Task: estimate the transition-state theory on r2SCAN+rVV10 with RPBE's prefactor result for a silver adatom on nickel (100) (remark: this method missed its lab check on barriers).
Answer: k_hop per path along the easiest direction (T = 25 °C) 200000 s⁻¹, k_hop per path along the easiest direction (T = 100 °C) 5.1e+06 s⁻¹, k_hop per path along the easiest direction (T = 250 °C) 2e+08 s⁻¹ and k_hop per path along the easiest direction (T = 400 °C) 1.6e+09 s⁻¹

Q: What does RPBE//rev-vdW-DF2 give for MoOCl3* → MoOCl2* + Cl* on Mo(110) precovered with 10.7 NH/nm² (1.12 nm² cell) (remark: the layer rearranges into a higher form than its reference, and a lower one may exist)?
A: The transition-state energy relative to the gas-phase reactant is -0.19 eV and the coverage-induced shift of the transition-state energy from its clean-surface value, both relative to the gas phase is 2.82 eV.